PBEsol on HSE06 geometries run on m-HfO₂, complex of a Ti-on-Hf substitution and the O vacancy, charge 0, spin 1, on the O site with 3 Hf at a mean 2.08 Å, about C1 symmetry, nucleus: Hf with 6 O at 2.01 to 2.24 Å, 3.35 Å from the atom with the most spin (remark: hardly checked against measurements for such a metal; the isotropic part lacks core polarization) finished: Hf-177 isotropic HFCC = 25.8 MHz, ¹⁷⁷Hf anisotropic hyperfine parameter b (A∥ = a + 2b) = 4.04 MHz